Computed values

Within PBEsol ΔSCF on HSE06 geometries, an O atom (bonded to 1 Si at 1.65 Å and 2 Hf at 2.14 to 2.32 Å; 2.3 Å from the defect's centre; 1.2 Å into the amorphous HfO2 from the interface) at an O vacancy (charge +2; 2.7 Å into the amorphous HfO2 from the interface) in a stack of amorphous HfO2 film on amorphous SiO2 (remark: atoms' shifts narrowly missed their lab check; one small model of the interface; includes a wider rearrangement of the stack) is found to have an O 1s core-level shift with respect to the mean binding energy in the interior of a-HfO2 without the defect of 1.89 eV, an O 1s ΔBE (initial-state part, ref. mean BE inside a-HfO2 without the defect) of 1.35 eV and an O 1s final-state shift, referenced to the mean peak position in the interior of the pristine amorphous HfO2 of 0.54 eV.